Simulation summary

Compound  Symmetry  Case  Method  Result
SnIn  P4/mmm, tetragonal  superlattice, 1/1 stacking  GGA-PBE  volume 27.7 Å³ per atom
BiAl₂Ti₄Sb  Pmmm  periodic 1/1 multilayer  GGA-PBE  density 6.491 g/cm³; mean distance to the nearest neighbour 2.851 Å; lattice constant a 3.972 Å; lattice constant b 4.474 Å; lattice constant c 8.294 Å; mean distance from Bi to its 12 nearest neighbours 2.998 Å
Nb$_{4}$CN$_{2}$  I-4m2, tetragonal  -  GGA-PBEsol  calculated band gap 0.00 eV
ZnCdSe$_{2}$  P-4m2, tetragonal  -  GGA-PBEsol  hole mass (harmonic mean over directions) 0.187 m_e
Bi$_{2}$Te$_{2}$Se  -  isolated sheet, bilayer, 180° twist, Te on top of Te  PET-MAD-S 1.6+D3(BJ) (machine-learned potential)  binding energy of the two layers 0.183 J/m²
GaS (gallium(II) sulfide)  -  isolated sheet  PBE+D3(BJ)  electron affinity 3.77 eV
PbNbS$_{2}$  P6$_{3}$/mmc, hexagonal  -  GGA-PBEsol  density of states within about 0.4 eV of the Fermi level 0.330 states/eV per atom
TiMoSiGe  P-6m2  4 + 4 superlattice  r²SCAN  density 6.587 g/cm³; mean distance to the nearest neighbour 2.592 Å; lattice constant a 3.012 Å; lattice constant c 31.39 Å; mean distance from Ge to its 12 nearest neighbours 2.835 Å; mean distance from Si to its 12 nearest neighbours 2.798 Å